[DFT (r2SCAN)] Na(BH₄)₂ [P3̄m1]: maximum magnetic moment on an individual atom = 0.16 μB, saturation magnetization = 0.12 T, unsigned degree of spin polarisation at EF = 100 %, energy advantage of parallel spin alignment over the best alternative arrangement = 6.9 meV per magnetic atom
[DFT (r2SCAN)] YMn₈Ga₄ [I4̄m2] (remark: the magnetic order is undecided): maximum magnetic moment on an individual atom = 3.60 μB, saturation magnetization = 0.00 T, unsigned degree of spin polarisation at EF = 0.0 %, energy advantage of parallel spin alignment over the best alternative arrangement = -164 meV per magnetic atom
[r²SCAN+rVV10] Ba₂As [Pnma]: maximum magnetic moment on an individual atom = 0.17 μB, saturation magnetization = 0.10 T, unsigned degree of spin polarisation at EF = 48 %, energy advantage of parallel spin alignment over the best alternative arrangement = 57 meV per magnetic atom
[DFT (r2SCAN)] Y₂Fe₂Br [P6₃/mmc] (remark: the magnetic order is undecided): maximum magnetic moment on an individual atom = 1.58 μB, saturation magnetization = 0.00 T, unsigned degree of spin polarisation at EF = 0.0 %, energy advantage of parallel spin alignment over the best alternative arrangement = -1 meV per magnetic atom
[DFT (r2SCAN)] YV₄P₂ [P4₂/mnm] (remark: the magnetic order is undecided): maximum magnetic moment on an individual atom = 0.32 μB, saturation magnetization = 0.00 T, unsigned degree of spin polarisation at EF = 0.0 %, energy advantage of parallel spin alignment over the best alternative arrangement = -0.1 meV per magnetic atom
[DFT (r2SCAN)] MnFeS2 [I-42d]: maximum magnetic moment on an individual atom = 4.07 μB, saturation magnetization = 0.15 T, energy advantage of parallel spin alignment over the best alternative arrangement = -243.5 meV per magnetic atom
[DFT (r2SCAN)] TiOF [Pmn21]: maximum magnetic moment on an individual atom = 0.67 μB, saturation magnetization = 0.34 T, energy advantage of parallel spin alignment over the best alternative arrangement = 1 meV per magnetic atom
[r²SCAN+U+rVV10] Mn₄O₃(AsO₄)₂ [P1̄]: maximum magnetic moment on an individual atom = 3.32 μB, saturation magnetization = 0.00 T, energy advantage of parallel spin alignment over the best alternative arrangement = -33 meV per magnetic atom
[DFT (r2SCAN)] Fe₂Ni₃Si [R3̄m]: maximum magnetic moment on an individual atom = 3.17 μB, saturation magnetization = 1.26 T, unsigned degree of spin polarisation at EF = 29 %, energy advantage of parallel spin alignment over the best alternative arrangement = 62 meV per magnetic atom
[r²SCAN+rVV10] Rb₂CuBeCl₆ [P2₁/m] (remark: the magnetic order is undecided): maximum magnetic moment on an individual atom = 0.57 μB, saturation magnetization = 0.00 T, energy advantage of parallel spin alignment over the best alternative arrangement = 0.0 meV per magnetic atom
[DFT (PBEsol)] Zr₄Fe₆Ge₇ [Im3̄m] (remark: the magnetic order is undecided): maximum magnetic moment on an individual atom = 0.80 μB, saturation magnetization = 0.08 T, unsigned degree of spin polarisation at EF = 26 %, energy advantage of parallel spin alignment over the best alternative arrangement = -2 meV per magnetic atom
[DFT (r2SCAN)] LiMn₂CuAs₂ [P4/nmm]: maximum magnetic moment on an individual atom = 3.86 μB, saturation magnetization = 0.00 T, energy advantage of parallel spin alignment over the best alternative arrangement = -398 meV per magnetic atom
[r²SCAN+U] MnPdO₃ [R3̄]: maximum magnetic moment on an individual atom = 2.54 μB, saturation magnetization = 0.22 T
[DFT (r2SCAN)] Eu2C6S [P-3m1]: maximum magnetic moment on an individual atom = 6.77 μB, saturation magnetization = 1.30 T, unsigned degree of spin polarisation at EF = 35 %, energy advantage of parallel spin alignment over the best alternative arrangement = 6 meV per magnetic atom
[DFT (r2SCAN)] Co₂H [I4₁/amd]: maximum magnetic moment on an individual atom = 1.64 μB, saturation magnetization = 1.61 T, unsigned degree of spin polarisation at EF = 70 %, energy advantage of parallel spin alignment over the best alternative arrangement = 153 meV per magnetic atom
[DFT (r2SCAN)] Co3VSe4 [P-43m]: maximum magnetic moment on an individual atom = 2.30 μB, saturation magnetization = 0.40 T, unsigned degree of spin polarisation at EF = 100 %, energy advantage of parallel spin alignment over the best alternative arrangement = -94 meV per magnetic atom